Q: What does r²SCAN+rVV10 give for an isolated slab with 6 metal-atom layers built from bulk P42/nmc HfO2 in the (110) orientation (indices referred to a 3.6 × 3.6 × 5.2 Å cell, 2 O adsorbed as peroxide per 26 Å² surface cell on each side) (remark: not checked against measurements)?
A: The interlayer separation Δz between cation planes 1 and 2 (plane 1 at the surface, two-face average) is 2.503 Å, the interlayer separation Δz between cation planes 2 and 3 (plane 1 at the surface, two-face average) is 2.523 Å and the interlayer separation Δz between cation planes 3 and 4 (plane 1 at the surface, two-face average) is 2.523 Å.

Q: What does r²SCAN + T-matrix and Boltzmann transport give for a Co_C center in zinc blende SiC (charge state +1, off-site Co (interstitial–vacancy-like), free-carrier scattering neglected, defect concentration 1×10²⁰ cm⁻³) (remark: this method missed its lab check on dopants that give free carriers; may not be converged in the phonon mesh)?
A: The phonon thermal conductivity at room temperature with the defect's mass mismatch but unchanged force constants is 267 W/(m·K).

Task: estimate the HSE06 result for the Va_O–Va_O center in A-type La2O3 (charge -2, spin 1, on the O site with 6 La at a mean 2.73 Å and the O site with 4 La at a mean 2.39 Å, about Cs symmetry, nucleus: La with 6 O at 2.34 to 2.73 Å, 6.73 Å from the atom with the most spin, mean of 2 alike) (remark: hardly checked against measurements for such a metal; the orbital term is left out, and may be large; the isotropic part lacks core polarization).
Answer: isotropic hyperfine constant a_iso of ¹³⁹La 13.1 MHz and axial component T of the ¹³⁹La A-tensor (A∥ = a_iso + 2T) 1.01 MHz

Task: estimate the PBEsol (partly with r²SCAN force constants) + T-matrix and Boltzmann transport result for a Na_i center in cubic diamond (C) (charge state +1, free-carrier scattering neglected, defect concentration 1 × 10²⁰ cm⁻³, T = 300 K, RTA) (remark: the same calculation in r2SCAN missed its lab check on dopants that give free carriers; from a small supercell, whose images affect the defect strongly).
Answer: 50% accumulation frequency of the lattice thermal conductivity 4.6 THz and cutoff phonon mean free path for 50% accumulation of κ_lat 2600 nm